With DFT-PBEsol, we obtain for a freestanding sheet of HfZrSn2Se8 (remark: doubtful) a work function Φ of 5.8 eV.
Calculations on a ZrTiSi2(100) slab (space group Pmn2_1) (film 7.5 angstroms in thickness) with DFT-PBE yield a work function Φ of 3.7 eV.
Calculations on a WMo6(110) slab (space group C2/m) (film 8.7 angstroms in thickness) with DFT-PBE yield a work function Φ of 4.3 eV.
With DFT (LDA), we obtain for a (100) film of ReCoB (about 8 Å thick, with Au for the outermost Co) a work function Φ of 5.4 eV.
With WC, we obtain for a WSi3C4(11-20) slab (space group P3m1) (film 7.8 angstroms in thickness) a work function Φ of 4.8 eV.
Calculations on a FeB-type TiSi(001) slab (film 10.0 angstroms in thickness) with AM05 yield a work function Φ of 3.8 eV.
With DFT-PBEsol, we obtain for a Se-for-Br substitution in a sheet of AuBr (on 1 of 18 sublattice sites) a work function Φ of 5.1 eV.
With DFT-PBEsol, we obtain for a neutral I vacancy (next to 1 Cd and 2 Mg) in a sheet of MgCdI4 (36-atom cell) a work function Φ of 3.6 eV.
Calculations on a (001) film of NiCu6 (about 8 Å thick ({311} on the underlying cubic axes), with Au for the outermost Cu) with optB86b-vdW yield a work function Φ of 5.2 eV.
Calculations on a Zr-for-Bi substitution (site 2 of 2) in a sheet of Bi2InSbS2Te4 (on 1 of 4 sublattice sites) with DFT-r2SCAN (remark: doubtful: the run may have ended in a false, metastable or unconverged electronic or spin state) yield a work function Φ of 4.8 eV.
Calculations on a slab cut parallel to the (001) plane of W2Re (t_film ≈ 13 Å, surface ∥ parent {110}_cubic, outermost W → Nb) with DFT (LDA) yield a work function Φ of 4.9 eV.
With DFT-r2SCAN, we obtain for a Zr2Ga(100) slab (space group I4/mcm) (film 9.9 angstroms in thickness) a work function Φ of 3.0 eV.